DFT results

Calculations on the band of the O-H stretch of hydrogen-bonded OH bonded to Si (one mode per cell) at the reacting site after the step Hf-O-H* + Ti(OMe)4 → Hf-O-Ti(OMe)3* + MeOH (earlier: HfCl4 binds at O-H and loses Cl as HCl, then H2O replaces the grafted group's Cl with OH, releasing HCl (three times)) on Q³ α-cristobalite SiO2(101) surface (4.9 SiOH nm⁻²) (computational cell 1.6 nm² in area) with rev-vdW-DF2 (remark: the product may have lower forms) yield a d_avg of the bonds involved in the stretching mode of 1.009 Å.
Calculations on the band of the antisymmetric N-H stretch of weakly hydrogen-bonded NH2 bonded to Hf and Si (one mode per cell) at the reacting site before the step N-Hf(NH2)(NEtMe)2* + NH3 → N-Hf(NH2)2(NEtMe)* + HNEtMe (earlier: Hf(NEtMe)4 binds at N-H and loses NEtMe as HNEtMe, then NH3 replaces the grafted group's NEtMe with NH2, releasing HNEtMe) on β-Si3N4(0001) functionalized with NH2 at 6.0/nm² and NH at 6.0/nm² (computational cell 1.5 nm² in area) with rev-vdW-DF2 yield a d_avg of the bonds involved in the stretching mode of 1.026 Å.
With r2SCAN+rVV10, we obtain for the band of the Si-Br stretch of Br bonded to Si (mixed with the motion of the slab's own bonds; one mode per cell) at the reacting site before the step Br* + H* → HBr(g) (at the two atoms of one dimer (Si-Br and Si-H)) on slab of Si(001) with an otherwise unterminated 2×1 surface (computational cell 2.4 nm² in area) a d_avg of the bonds involved in the stretching mode of 2.244 Å, a Cartesian force constant of the bonded pair projected onto the bond axis of 10.9 eV/Å² and a contrib. of named motion to band of 68 %.
Calculations on the band of the symmetric S-O stretch of O bonded to Hf and S (mixed with the skeletal bend at S bonded to C and three O; one mode per cell) at the reacting site after the step OH* + MeSO3H → O3SMe* + H2O on hydroxylated (-111)-oriented monoclinic HfO2 surface with 2.3 × 10¹⁴ terminal and 2.3 × 10¹⁴ bridging OH per cm² (computational cell 1.3 nm² in area) with r2SCAN+rVV10 (remark: the product may have lower forms) yield a d_avg of the bonds involved in the stretching mode of 1.490 Å, a Cartesian force constant of the bonded pair projected onto the bond axis of 35.5 eV/Å² and a contrib. of named motion to band of 54 %.
With r2SCAN+rVV10, we obtain for the band of the C-O stretch of CO bonded to W (the higher in wavenumber of 2 such; one mode per cell) at the reacting site before the step W(CO)5* → W(CO)4* + CO* (earlier: W(CO)6 dissociates at its bond to CO) on bare Ru(0001) surface (computational cell 1.0 nm² in area) a d_avg of the bonds involved in the stretching mode of 1.144 Å and a Cartesian force constant of the bonded pair projected onto the bond axis of 104.5 eV/Å².
Calculations on the band of the antisymmetric Si-C stretch of CH3 bonded to Si (mixed with the rock of CH3 bonded to Si; 2 modes per cell) at the reacting site after the step SiHMe3 → SiMe3* + H* on bare Ir(111) (1.0 nm² cell) with rev-vdW-DF2 (remark: the product may have lower forms) yield a d_avg of the bonds involved in the stretching mode of 1.891 Å.
Calculations on the band of the symmetric C-H stretch of CH3 bonded to N (one mode per cell) at the reacting site after the step NMe2* → MeN=CH2* + H* (earlier: NMe2 is adsorbed alone) on bare Mo(110) surface (computational cell 1.1 nm² in area) with DFT-PBEsol (remark: the product may have lower forms) yield a d_avg of the bonds involved in the stretching mode of 1.106 Å.
With DFT-PBEsol, we obtain for the band of the Si-O stretch of O bonded to Ga and Si (mixed with the scissor of SiH2 bonded to two O; one mode per cell) at the reacting site after the step O-SiH3* + H2O → O-SiH2(OH)* + H2 (earlier: SiH3(NiPr2) binds at O-H and loses NiPr2 as HNiPr2) on amorphous InGaZnO4 with 6.9 OH per nm² (1.2 nm² cell) (remark: one small patch, and a learned potential made the glass; the product may have lower forms) a d_avg of the bonds involved in the stretching mode of 1.631 Å.